DFT results

Compound	Case	Theory	Remark	Result
an extra V atom in amorphous Ir45Ta55	relaxed from the largest voids, mean over sites	r2SCAN	a learned potential made the glass	Bader charge of V at its equilibrium site 0.71 e; V$_{Bader}$(V) at the energy minimum 10.9 Å^3; V magnetic moment at the energy minimum 0.2 μB; distance from V to its nearest neighbor at rest 2.41 angstrom
interstitial V in amorphous Ta$_{50}$Si$_{20}$N$_{30}$	largest interstitial voids as initial sites, relaxed, arithmetic mean over sites	r2SCAN	a learned potential made the glass	atoms-in-molecules (AIM) charge on V at the saddle of the easiest diffusion jump 0.83 e; Bader volume of V at the saddle point of the lowest-barrier hop 11.2 Å^3; on-site magnetic moment of vanadium at the saddle point of the lowest-activation-energy hop 0.5 μB; d$_{NN}$(V) at the saddle point of the lowest-barrier hop 2.10 angstrom